Formula & Space group & Functional & d_min(S–first shell) [Å] & Longest S bond length in the first coordination shell [Å] \\
\hline
Ta2PdS6 & C2/m, monoclinic & r2SCAN+D3(BJ) & 2.330 & 2.602 \\
TeSO4 & C2/c, monoclinic & HSE06+D3 & 1.426 & 1.426 \\
Pb6STe5 & C2/m, monoclinic & r2SCAN & 3.057 & 3.075 \\
HfZr2S3Te3 & Cm, monoclinic & r2SCAN+D3(BJ) & 2.484 & 2.603 \\
ZnCdHg3S2Te3 & Pm & r2SCAN & 2.323 & 2.721 \\
C3H3BrN2S3 & P21/m & r2SCAN+D3(BJ) & 1.635 & 1.801 \\
Mo2S3 & P2_1/m, monoclinic & r2SCAN & 2.321 & 2.696 \\
CuBi2S3F & P2_1/m, monoclinic & PBEsol & 2.326 & 2.855 \\
Sn8S4SeTe3 & C2/m, monoclinic & r2SCAN & 2.857 & 3.162 \\
In2Ga4TeS3Se2 & Cm, monoclinic & HSE06+D3 & 2.343 & 2.544 \\
S & C2/c, monoclinic & HSE06+D3 & 2.021 & 2.055 \\
SnBi4S7 & Cm, monoclinic & HSE06 & 2.610 & 3.073 \\